DFT results

C (Fd-3m), Au on C's site, charge 0, spin 3/2, about Td symmetry, nucleus: C with 4 C at 1.52 to 1.55 Å, 3.94 Å from the atom with the most spin, mean of 12 alike | DD-PBE0 on HSE06 geometries | isotropic ¹³C hyperfine coupling a 11.6 MHz | axial ¹³C hyperfine coupling b (A∥ = a + 2b) 1.40 MHz | net spin on the atom (in its Voronoi cell) 0.032 electrons